Formula & Case & Theory & Remark & Result \\
\hline
amorphous Al$_{2}$O$_{3}$ with 7.2×10¹⁴ OH/cm² & reaction O-H* + MoCl5 → O-MoCl4* + HCl at a full inhibitor layer of 1,2-ethanedithiol (bound by ethanedithiol + OH* → C2H5S2* + H2O; 2.7 per nm²), 1.11 nm² cell, gas at 10 Pa & transition-state theory on HSE06-D3(BJ)//r²SCAN+rVV10 & not checked against measurements; an unconfirmed saddle; one patch of a glass that a learned potential made; the separated products may be too high; the slab has a lower form; with estimated vibrations & lg(r$_{net}$ / s⁻¹) per site, competing pathways excluded, T = 250 °C -6.4; lg(r$_{net}$ / s⁻¹) per site, competing pathways excluded, T = 400 °C -5.5; lg(r$_{net}$ / s⁻¹) per site, competing pathways excluded, T = 550 °C -4.9 \\
clean W(110) & reaction [C7H17NO2Si]H* + Hf(NMe2)4 → [C7H17NO2Si]Hf(NMe2)3* + HNMe2 (Hf(NMe2)4 = tetrakis(dimethylamido)hafnium) at a full inhibitor layer of (3-aminopropyl)triethoxysilane (bound by APTES → SiC7H18NO2* + C2H5O*; 1.3 per nm²), 1.48 nm² cell, gas at 10 Pa & transition-state theory on optB88-vdW//r²SCAN+rVV10 & not checked against measurements; its electronic state is in doubt; the reference layer relaxed to a lower form; with estimated vibrations & lg(r$_{net}$ / s⁻¹) per site, competing pathways excluded, T = 150 °C -4.7; lg(r$_{net}$ / s⁻¹) per site, competing pathways excluded, T = 250 °C -5.1; lg(r$_{net}$ / s⁻¹) per site, competing pathways excluded, T = 350 °C -5.3 \\
bare Cu(111) & reaction [C6H5N]H* + Ta(NMe2)5 → [C6H5N]Ta(NMe2)4* + HNMe2 (Ta(NMe2)5 = pentakis(dimethylamido)tantalum) at a full inhibitor layer of aniline (bound by aniline → C6H6N* + ½ H2; 5.4 per nm²), 1.48 nm² cell, gas at 10 Pa & transition-state theory on r²SCAN+rVV10 & not checked against measurements; a lower path may exist; an inhibitor lifts off the surface, over an unknown barrier; from a constrained structure, not a true saddle; includes a rearrangement of the surface; its electronic state is in doubt; the final products' energy is unknown; with estimated vibrations & lg(r$_{net}$ / s⁻¹) per site, competing pathways excluded, T = 150 °C -89.1; lg(r$_{net}$ / s⁻¹) per site, competing pathways excluded, T = 250 °C -72.4; lg(r$_{net}$ / s⁻¹) per site, competing pathways excluded, T = 350 °C -61.1 \\
wurtzite CoO(0001) with 5.7 bridging OH per nm² (a model of cobalt's native oxide) & reaction [C6H6N]* + Ru(tmm)(CO)3 → [C6H6N]Ru(tmm)(CO)2* + CO (Ru(tmm)(CO)3 = tricarbonyl(trimethylenemethane)ruthenium) at a full inhibitor layer of aniline (bound by aniline + OH* → C6H6N* + H2O; 3.6 per nm²), less one molecule per cell,, 1.40 nm² cell, gas at 10 Pa & transition-state theory on HSE06-D3(BJ)//r²SCAN+rVV10 & not checked against measurements; a higher saddle may lie on the way; from a constrained structure, not a true saddle; other bonds change too; the constraint may raise the top; with estimated vibrations & lg(r$_{net}$ / s⁻¹) per site, competing pathways excluded, T = 150 °C -38.6; lg(r$_{net}$ / s⁻¹) per site, competing pathways excluded, T = 250 °C -31.6; lg(r$_{net}$ / s⁻¹) per site, competing pathways excluded, T = 350 °C -26.8 \\
pristine TiN(100) & reaction C4H7O* + H2O → butanal + OH* at a full inhibitor layer of butanal (bound by butanal → C4H7O* + ½ H2; 5.6 per nm²), 1.78 nm² cell, gas at 10 Pa & transition-state theory on r²SCAN+rVV10 & this method missed its lab check on layers' densities and losses; includes a rearrangement of the surface; other bonds change too; the loss may only thin the layer & lg(r$_{net}$ / s⁻¹) per site, competing pathways excluded, T = 150 °C 4.7; lg(r$_{net}$ / s⁻¹) per site, competing pathways excluded, T = 250 °C 4.6; lg(r$_{net}$ / s⁻¹) per site, competing pathways excluded, T = 350 °C 4.4; lg(r$_{net}$ / s⁻¹) per site, competing pathways excluded, T = 450 °C 4.1 \\
Ru(0001) surface covered by disordered RuO$_{2}$ with 3.8 OH/nm² (Ru native-oxide model) & reaction Ru(chd)(CO)3 → RuC9H8O3* (in which its C bonds to the surface's O; Ru(chd)(CO)3 = tricarbonyl(1,3-cyclohexadiene)ruthenium), 1.57 nm² cell, gas at 10 Pa & transition-state theory on optB88-vdW//r²SCAN+rVV10 & r2SCAN+rVV10 missed its lab check on sticking probabilities; a lower, reacted state exists; its electronic state is in doubt; one patch of a glass that a learned potential made; the product can fall back, so it assumes a further step that takes 1 s & lg(r$_{net}$ / s⁻¹) per site, competing pathways excluded, T = 150 °C 0.3; lg(r$_{net}$ / s⁻¹) per site, competing pathways excluded, T = 250 °C -2.8; lg(r$_{net}$ / s⁻¹) per site, competing pathways excluded, T = 350 °C -4.9; lg(r$_{net}$ / s⁻¹) per site, competing pathways excluded, T = 450 °C -6.4 \\
α-cristobalite SiO$_{2}$(101) at a coverage of 4.9 Cl nm⁻² & reaction Cl* + MoOCl4 → MoOCl5* (bound by one of its O in the place of that Cl), 1.63 nm² cell, gas at 10 Pa & transition-state theory on r²SCAN+rVV10 & this method missed its lab check on sticking probabilities; the product can fall back, so it assumes a further step that takes 1 s; with estimated vibrations & lg(r$_{net}$ / s⁻¹) per site, competing pathways excluded, T = 150 °C -13.4; lg(r$_{net}$ / s⁻¹) per site, competing pathways excluded, T = 250 °C -12.7; lg(r$_{net}$ / s⁻¹) per site, competing pathways excluded, T = 350 °C -12.8; lg(r$_{net}$ / s⁻¹) per site, competing pathways excluded, T = 450 °C -12.9 \\
clean Ru(0001) & reaction C5H14NSi* → CH2* + C4H12NSi* at a full inhibitor layer of (dimethylamino)trimethylsilane (bound by SiMe3(NMe2) → SiC5H14N* + ½ H2; 1.9 per nm²), 1.57 nm² cell & transition-state theory on optB88-vdW//r²SCAN+rVV10 & r2SCAN+rVV10 missed its lab check on layers' densities and losses; a lower path may exist; faster ways of decomposing weren't searched; the product can fall back, so it assumes a further step that takes 1 s; the products may lie far above their lowest places; with estimated vibrations & lg(r$_{net}$ / s⁻¹) per site, competing pathways excluded, T = 150 °C 0.9; lg(r$_{net}$ / s⁻¹) per site, competing pathways excluded, T = 250 °C 0.6; lg(r$_{net}$ / s⁻¹) per site, competing pathways excluded, T = 350 °C 0.4; lg(r$_{net}$ / s⁻¹) per site, competing pathways excluded, T = 450 °C 0.2 \\